compound, system, theory, remark, isotropic ¹¹⁹Sn hyperfine coupling a [MHz], axial ¹¹⁹Sn hyperfine coupling b (A∥ = a + 2b) [MHz]
rutile tin dioxide, "niobium on the tin site adjacent to a tin-site vacancy (Nb_Sn–V_Sn), charge -2, spin 1/2, about C1 symmetry, nucleus: Sn with 6 O at 2.02 to 2.07 Å, 2.06 Å from the atom with the most spin", PBEsol on HSE06 geometries, the isotropic part lacks core polarization, 256, 3.70